Task: estimate the HSE06 result for Ba replacing Sr in Mg2 Pd1 Sr1 (space group Cmcm) (1 in every 8 substituted).
Answer: substitution energy E_sub 0.10 eV

Q: What does r2SCAN give for the (100) surface of Bi1 In3 Te4 (space group I4/mmm) (film thickness 6.2 Å)?
A: The mean nearest-neighbour distance is 2.997 Å, the vertical distance between the film's topmost and bottommost nuclei is 3.398 Å and the minimum distance between any two atoms is 2.893 Å.

Q: What does r2SCAN+SOC give for a neutral Ba vacancy in Ba1 Ca1 Sn2 Zn2 (space group P-3m1) (24-atom supercell) (remark: doubtful)?
A: The DOS within ~0.4 eV of EF is 0.388 states/eV per atom.

Q: What does SCAN+rVV10 give for I replacing Te (next to 3 Cu and 1 Ga) in copper gallium telluride (CuGaTe2) (space group P3m1) (1 in every 18 substituted) (remark: doubtful: the average over energy may be far from the value at the Fermi level itself, and can even change the other way)?
A: The DOS within ~0.4 eV of EF is 0.237 states/eV per atom.

Q: What does r2SCAN give for Cl substituting for S (site 4 of 4) in Cd5ZnS6 (space group R3) (1 in 12)?
A: The theoretical largest gap near EF is 1.514 eV and the theoretical gap between the highest occupied and lowest unoccupied levels is 0.000 eV.

Task: estimate the HSE06 result for Te substituting for V in Zn3V2O8 (space group Cmce) (1 in 4) (remark: doubtful).
Answer: substitution energy E_sub 6.86 eV

Q: What does r2SCAN give for Mg replacing Sn in Bi1 La3 Sn4 (space group I4/mcm) (1 in every 16 substituted)?
A: The DOS within ~0.4 eV of EF is 0.527 states/eV per atom.

Task: estimate the HISS result for F5 Pd2 Rb1 (space group Imma).
Answer: DOS within ~0.4 eV of EF 0.004 states/eV per atom

Q: What does HSE06 give for Hf replacing Y (site 1 of 3) in I10 Ni1 Y6 (space group P-1) (1 in every 12 substituted)?
A: The theoretical largest gap near EF is 0.830 eV and the theoretical gap between the highest occupied and lowest unoccupied levels is 0.000 eV.

Task: estimate the HSE06 result for a neutral Ar interstitial in BeZnTe2 (space group P-4m2) (32-atom cell).
Answer: theoretical largest gap near EF 2.269 eV and theoretical gap between the highest occupied and lowest unoccupied levels 2.269 eV

Task: estimate the PBEsol result for Cs2NiH4 (space group I4/mmm).
Answer: softest optical mode frequency at q = 0 (negative if unstable) 35.47 cm^-1, mean high-frequency relative permittivity 3.209 and long-wavelength refractive index n∞ averaged over polarisation directions 1.792

Task: estimate the PBEsol result for a neutral Y-on-Mn antisite defect in Co4 Mn1 Y1 (space group F-43m) (24 atoms per supercell, pure elements as reference).
Answer: formation energy E_f -0.77 eV

Q: What does r2SCAN give for the (100) surface of Pt5Cu4 (space group I4/mmm) (12.1 Å film)?
A: The DOS within ~0.2 eV of EF is 0.915 states/eV per atom.

Task: estimate the r2SCAN result for Zr replacing Ta in tantalum pentoxide (Ta2O5) (space group Pmmn) (dopant: Zr, 12.5%).
Answer: lattice constant a 3.856 Å, lattice parameter b 13.13 Å, lattice parameter c 3.886 Å, average bond length at the dopant site (6 nearest neighbors) 2.086 Å and change in cell volume per atom 1.741 %

Q: What does r2SCAN give for Te substituting for S (next to 2 Au) in LaAuS2 (space group Pc) (1 in 16)?
A: The substitution energy E_sub is 0.90 eV.

Q: What does r2SCAN+SOC give for Cu2 Ge1 Hg1 S3 Te1 (space group Cm) (remark: doubtful: the gap is so narrow that the bands may be inverted)?
A: The electron effective mass m* is 0.09 m₀.

Task: estimate the mBEEF result for Co1 Mg1 Zn11 (space group P-1).
Answer: DOS within ~0.4 eV of EF 0.326 states/eV per atom

Task: estimate the rVV10 result for an atomically thin sheet of Br4 In1 O1 Ta1 (space group C2) (4 layers thick).
Answer: energy of cleavage 0.32 J m-2

Task: estimate the PBEsol result for the (110) surface of Ag2 Au7 In2 (space group C2/m) (film thickness 6.2 Å) (remark: doubtful: the cells may differ in a second way, such as a distortion that only some of them made, so their differences needn't come from the stated change).
Answer: workfunction 4.65 eV

Q: What does r2SCAN give for Cs2SrMnBr6 (space group P-3m1)?
A: The net spin moment is 0.50 μB/atom.

Q: What does TM give for Cr replacing Al (4-fold site) in rhombohedral aluminum carbide (1 in every 36 substituted)?
A: The theoretical gap between the highest occupied and lowest unoccupied levels is 0.000 eV.

Q: What does LDA give for Al4 Cu1 Ni2 (space group C2/m) (remark: doubtful)?
A: The DOS within ~0.4 eV of EF is 0.304 states/eV per atom.

Task: estimate the r2SCAN result for the (100) surface of Ga1 In1 S2 (space group C2/c) (film thickness 11.7 Å).
Answer: EA 5.06 eV

Q: What does MACE-MPA-0 (machine-learned potential) give for the (11-20) surface of Au1 Ba1 Sn1 (space group P63/mmc) (film thickness 9.4 Å)?
A: The surface formation energy is 0.57 J m-2.